Computed values

At the r2SCAN+rVV10 level, Ag2S4SnSr (I222) shows a crystallographic density Dx of 4.87 g cm⁻³, an energy above the convex hull of competing phases of 2 meV per atom and an atomisation energy per atom of 3.88 eV atom⁻¹.
According to r2SCAN, GaNa6Nb3O24Si6 (P1) has a crystallographic density Dx of 3.43 g cm⁻³, an energy above the convex hull of competing phases of 41 meV per atom and an atomisation energy per atom of 5.85 eV atom⁻¹.
At the r2SCAN level, As4Fe (C2/m) shows a crystallographic density Dx of 6.52 g cm⁻³, an energy above the convex hull of competing phases of 12 meV per atom and an atomisation energy per atom of 3.30 eV atom⁻¹.
According to r2SCAN+rVV10, Cs2Se3 (Cmc21) has a crystallographic density Dx of 4.51 g cm⁻³, an energy above the convex hull of competing phases of -35 meV per atom and an atomisation energy per atom of 2.95 eV atom⁻¹.
At the r2SCAN+rVV10 level, Co3Sb8Th4 (P-42m) shows a crystallographic density Dx of 9.38 g cm⁻³, an energy above the convex hull of competing phases of 21 meV per atom, an atomisation energy per atom of 4.91 eV atom⁻¹ and an electronic density of states at the Fermi level N(EF) of 0.40 per eV per atom.
At the r2SCAN level, BiMg2O4 (C2/m) shows a crystallographic density Dx of 5.95 g cm⁻³, an energy above the convex hull of competing phases of 139 meV per atom and an atomisation energy per atom of 4.46 eV atom⁻¹.
According to r2SCAN, MoNiTi3 (R3m) has a crystallographic density Dx of 6.61 g cm⁻³, an energy above the convex hull of competing phases of 74 meV per atom, an atomisation energy per atom of 5.02 eV atom⁻¹ and an electronic density of states at the Fermi level N(EF) of 0.84 per eV per atom.
According to r2SCAN, C2GaNb3 (P63/mmc) has a crystallographic density Dx of 7.72 g cm⁻³, an energy above the convex hull of competing phases of -12 meV per atom, an atomisation energy per atom of 6.86 eV atom⁻¹ and an electronic density of states at the Fermi level N(EF) of 0.26 per eV per atom.
According to r2SCAN, BeRu2Ta (Fm-3m) has a crystallographic density Dx of 12.04 g cm⁻³, an energy above the convex hull of competing phases of 60 meV per atom, an atomisation energy per atom of 6.48 eV atom⁻¹ and an electronic density of states at the Fermi level N(EF) of 0.77 per eV per atom.
According to r2SCAN, NiAs-type aluminium phosphide (P63/mmc) has a crystallographic density Dx of 3.01 g cm⁻³, an energy above the convex hull of competing phases of 309 meV per atom, an atomisation energy per atom of 3.92 eV atom⁻¹ and an electronic density of states at the Fermi level N(EF) of 0.10 per eV per atom. Measurements on AlP (cubic, F-43m) find a density of 2.4 g/cm³ (300 K). Measurements on AlP (zincblende, F-43m) find a cohesive energy of 198 kcal/mol, or 4.29 eV per atom.
According to r2SCAN, In5IrNa (P4/mmm) has a crystallographic density Dx of 8.18 g cm⁻³, an energy above the convex hull of competing phases of 25 meV per atom, an atomisation energy per atom of 3.12 eV atom⁻¹ and an electronic density of states at the Fermi level N(EF) of 0.35 per eV per atom.
According to r2SCAN, GePd4 (P-421c) has a crystallographic density Dx of 10.75 g cm⁻³, an energy above the convex hull of competing phases of 66 meV per atom, an atomisation energy per atom of 4.35 eV atom⁻¹ and an electronic density of states at the Fermi level N(EF) of 0.41 per eV per atom.